{"compound": "initially bare Al(111), after adsorbing 7.3 Cl per nm²", "system": "0.83 nm² cell", "method": "r2SCAN+rVV10", "remark": "a rebuilt layer, which a real surface needn't reach", "mean Bader charge on the unmodified surface, lifted Al bonded to 4 added Cl [e]": 0.01, "mean Bader charge on the modified surface, lifted Al bonded to 4 added Cl [e]": 2.47}
{"compound": "pristine rutile SnO2(110) after adsorption of 0.8 HCl/nm²", "system": "surface area of 1.29 nm² per cell", "method": "r2SCAN+rVV10", "remark": "sensitive to the slab's thickness", "mean net atomic charge (Bader) before modification, surface Sn that gains 1 added Cl neighbors [e]": 2.53, "avg. Bader partial charge, surface Sn carrying 1 added Cl, after modification [e]": 2.52, "starting mean length of the surviving Sn–O back bonds at surface Sn to which 1 added Cl will be bonded [Å]": 2.035, "mean Sn–O back-bond length after modification, intact back bonds of surface Sn bonded to 1 added Cl [Å]": 2.086}
{"compound": "hydroxylated hexagonal La2O3(0001) (rearranged, surface OH) with 6.7 HF/nm² adsorbed", "system": "surface area of 1.20 nm² per cell", "method": "r2SCAN+rVV10", "remark": "a rebuilt layer, which a real surface needn't reach", "mean Bader charge on the unmodified surface, lifted O bonded to 1 added H [e]": -1.31, "mean Bader charge on the modified surface, lifted O bonded to 1 added H [e]": -1.25, "average pre-modification O–La bond distance over the unbroken backbonds of lifted surface O coordinated to 1 added H [Å]": 2.483, "O–La bond length following modification, averaged over the intact back bonds of raised surface O bonded to 1 added H [Å]": 2.550}
{"compound": "hydroxylated monoclinic HfO2(-111), with 2.3 terminal OH and 2.3 bridging OH per nm², after replacing 4.6 OH per nm² by Br", "system": "1.31 nm² cell", "method": "r2SCAN+rVV10", "mean net atomic charge (Bader) before modification, surface Hf that gains 1 added Br neighbors [e]": 2.72, "avg. Bader partial charge, surface Hf carrying 1 added Br, after modification [e]": 2.67, "starting mean length of the surviving Hf–O back bonds at surface Hf to which 1 added Br will be bonded [Å]": 2.165, "mean Hf–O back-bond length after modification, intact back bonds of surface Hf bonded to 1 added Br [Å]": 2.137}